{"formula": "reaction Ti(N(CH3)2)2* → Ti(N(CH3)2)* + N(CH3)2* on Al-terminated γ-TiAl(110)", "xc": "RPBE//rev-vdW-DF2", "remark": "may include the slab's own magnetism", "intrinsic activation energy of the surface step, from the adsorbed reactant [eV]": 1.18}
{"formula": "NH3* dissociation to NH2* and H* on the PhEt-covered Mo(110) surface (1.7 PhEt/nm²)", "case": "1.75 nm² cell, PhEt: ethylbenzene", "xc": "RPBE//rev-vdW-DF2", "remark": "the search may have missed a lower arrangement of the layer", "intrinsic activation energy of the surface step, from the adsorbed reactant [eV]": 0.78, "transition-state energy relative to the separately adsorbed products [eV]": 1.51}
{"formula": "MoCl* → Mo* + Cl* on Si-terminated tetragonal MoSi2(112) with 12.1 preadsorbed O atoms per nm²", "case": "1.24 nm² cell", "xc": "rev-vdW-DF2", "remark": "this method missed its lab check on clean surfaces' barriers; the surface itself rearranges; the layer rearranges into a higher form than its reference, and a lower one may exist; an adsorbed atom has sunk below the surface; the layer has a lower arrangement that the search missed; the saddle has no imaginary mode on a rigid slab; may include a further rebuilding of the surface", "intrinsic activation energy of the surface step, from the adsorbed reactant [eV]": 0.11}
{"formula": "dissociation of Co(CH3N(CH2)CH2CH2N(CH3)CH3)Cl2* into CoCl2* and CH3N(CH2)CH2CH2N(CH3)CH3* on Al/Co-terminated CoAl(110)", "xc": "r²SCAN+rVV10//rev-vdW-DF2", "remark": "the same calculation in rev-vdW-DF2 missed its lab check; the energy of spin polarization is rev-vdW-DF2's; the barrier may be too low, as DFT didn't follow the whole path; the slab's lower magnetic state isn't used", "intrinsic activation energy of the surface step, from the adsorbed reactant [eV]": 1.01}
{"formula": "dissociation of adsorbed HCOO into adsorbed CO2 and H on Ni(111)", "xc": "RPBE//rev-vdW-DF2", "intrinsic activation energy of the surface step, from the adsorbed reactant [eV]": 1.16}
{"formula": "Rh(cyclo[CCHCHCHCH])(C2H4)2* dissociation to Rh(C2H4)2* + cyclo[CCHCHCHCH]* over the Al/Rh-terminated (110) facet of RhAl", "xc": "r²SCAN+rVV10//rev-vdW-DF2", "remark": "the same calculation in rev-vdW-DF2 missed its lab check", "intrinsic activation energy of the surface step, from the adsorbed reactant [eV]": 0.61}
{"formula": "the reaction Al(Me-amd)* → Al* + Me-amd* on Ru(0001)", "case": "Me-amd: N,N'-dimethylacetamidinate", "xc": "optB88-vdW//rev-vdW-DF2", "remark": "the same calculation in rev-vdW-DF2 missed its lab check", "intrinsic activation energy of the surface step, from the adsorbed reactant [eV]": 0.61}
{"formula": "the reaction CH3CH2CH2CH* → CH3CH2CH2C* + H* on Al/Ni-terminated NiAl(110)", "xc": "r²SCAN+rVV10//rev-vdW-DF2", "remark": "the same calculation in rev-vdW-DF2 missed its lab check", "intrinsic activation energy of the surface step, from the adsorbed reactant [eV]": 0.32}
{"formula": "reaction Al(acac)(CH3)* → Al(CH3)* + acac* on Rh(211)", "case": "acac: acetylacetonate", "xc": "optB88-vdW//rev-vdW-DF2", "remark": "the same calculation in rev-vdW-DF2 missed its lab check; DFT didn't follow the whole path", "intrinsic activation energy of the surface step, from the adsorbed reactant [eV]": 1.22}
{"formula": "the reaction SiHI2* → SiI2* + H* on Si-terminated CoSi2(111)", "xc": "r²SCAN+rVV10//rev-vdW-DF2", "remark": "the same calculation in rev-vdW-DF2 missed its lab check", "intrinsic activation energy of the surface step, from the adsorbed reactant [eV]": 0.24}
{"formula": "HCO_ads → CH_ads + O_ads on aluminum-terminated RuAl(100)", "xc": "optB88-vdW//rev-vdW-DF2", "remark": "the same calculation in rev-vdW-DF2 missed its lab check", "intrinsic activation energy of the surface step, from the adsorbed reactant [eV]": 0.40}
{"formula": "dissociation of adsorbed N2 into 2 N adatoms on Ir(111) with NH preadsorbed at 7.8 nm⁻²", "case": "1.03 nm² cell", "xc": "rev-vdW-DF2", "remark": "this method missed its lab check on clean surfaces' barriers; the layer rearranges into a higher form than its reference, and a lower one may exist", "intrinsic activation energy of the surface step, from the adsorbed reactant [eV]": 3.51, "transition-state energy relative to the separately adsorbed products [eV]": 1.88, "transition-state energy referenced to the vapor-phase reactant [eV]": 3.07, "ΔEa,app (covered − clean), with gas-phase reference states [eV]": 1.25}
{"formula": "the reaction Sc(Me-amd)Cp2* → Sc(cyclo[CCHCHCHCH])(Me-amd)(Cp)* + H* on Al/Sc-terminated Al3Sc(111)", "case": "Me-amd: N,N'-dimethylacetamidinate", "xc": "r²SCAN+rVV10//rev-vdW-DF2", "remark": "the same calculation in rev-vdW-DF2 missed its lab check; a lower path, on which other bonds change too, may exist", "intrinsic activation energy of the surface step, from the adsorbed reactant [eV]": 1.18, "transition-state energy referenced to the vapor-phase reactant [eV]": -0.12}
{"formula": "reaction CH3NH2* → CH3* + NH2* on Ni-terminated δ-Ni2Si(100) (axes b < a < c)", "xc": "optB88-vdW//rev-vdW-DF2", "remark": "the same calculation in rev-vdW-DF2 missed its lab check", "intrinsic activation energy of the surface step, from the adsorbed reactant [eV]": 1.96, "transition-state energy referenced to the vapor-phase reactant [eV]": 0.51}
{"formula": "SiF2I2* → SiFI2* + F* step on the Si-terminated RhSi(011) slab (MnP prototype, axes b < a < c)", "xc": "r²SCAN+rVV10//rev-vdW-DF2", "remark": "the same calculation in rev-vdW-DF2 missed its lab check; the path may rise further; only an estimate, as no saddle converged; further bonds break past the saddle", "intrinsic activation energy of the surface step, from the adsorbed reactant [eV]": 0.17, "transition-state energy referenced to the vapor-phase reactant [eV]": -0.56}
{"formula": "elementary step SiBr3N(CH3)2* → N(CH3)2* + SiBr3* over the Si termination of C49-TiSi2(021) indexed with a < c < b", "xc": "RPBE//rev-vdW-DF2", "remark": "only an estimate, as no saddle converged; the reactant is unbound in this method, so this means little", "intrinsic activation energy of the surface step, from the adsorbed reactant [eV]": 1.57}
{"formula": "the reaction SiCl3CH3* → CH3* + SiCl3* on Si-terminated Mo3Si(110)", "xc": "rev-vdW-DF2", "remark": "this method missed its lab check; only an estimate, as no saddle converged; further bonds break past the saddle", "intrinsic activation energy of the surface step, from the adsorbed reactant [eV]": 1.32, "transition-state energy referenced to the vapor-phase reactant [eV]": 0.84}
{"formula": "dissociation of Al(CH3CH(CH2)CH3)2Cl* into Al(CH3CH(CH2)CH3)2* and Cl* on Al/Ir-terminated IrAl(110)", "xc": "rev-vdW-DF2", "remark": "this method missed its lab check; an adsorbate has partly split; the saddle has no imaginary mode on a rigid slab; the saddle is mainly another motion than the bond's breaking", "intrinsic activation energy of the surface step, from the adsorbed reactant [eV]": 0.18}
{"formula": "dissociation of adsorbed CCOH into adsorbed CCO and H on Cu(111)", "xc": "r²SCAN+rVV10//rev-vdW-DF2", "remark": "the same calculation in rev-vdW-DF2 missed its lab check", "intrinsic activation energy of the surface step, from the adsorbed reactant [eV]": 0.63}
{"formula": "breakdown of CHNH2 already adsorbed on platinum (111) into NH2* and CH*", "xc": "RPBE//rev-vdW-DF2", "intrinsic activation energy of the surface step, from the adsorbed reactant [eV]": 1.21}
{"formula": "the reaction AlH(CH3O)* → AlH* + CH3O* on Al-terminated Al3Ta(110)", "xc": "r²SCAN+rVV10//rev-vdW-DF2", "remark": "the same calculation in rev-vdW-DF2 missed its lab check; the saddle has no imaginary mode on a rigid slab; the top lies below the separated reactants or products", "intrinsic activation energy of the surface step, from the adsorbed reactant [eV]": 0.60}
{"formula": "elementary step cyclo[C(CH2CH3)(SiCl)CHCHCHCH]* → cyclo[C(CH2CH3)(Si)CHCHCHCH]* + Cl* over Si-terminated IrSi(011) (lattice parameters b < a < c)", "xc": "rev-vdW-DF2", "remark": "this method missed its lab check; the saddle has no imaginary mode on a rigid slab", "intrinsic activation energy of the surface step, from the adsorbed reactant [eV]": 0.26}
{"formula": "surface reaction Mo(NH2)Cl5(ads) → Mo(NH2)Cl4(ads) + Cl(ads) on the Mo/N-terminated (001) plane of β-Mo2N", "xc": "RPBE//rev-vdW-DF2", "intrinsic activation energy of the surface step, from the adsorbed reactant [eV]": 0.17}
{"formula": "elementary step W(CH3)3* + * → W(CH3)2* + CH3* on tetragonal WSi2(112) with Si termination", "xc": "rev-vdW-DF2", "remark": "this method missed its lab check; the saddle has no imaginary mode on a rigid slab; further bonds break past the saddle", "intrinsic activation energy of the surface step, from the adsorbed reactant [eV]": 0.21}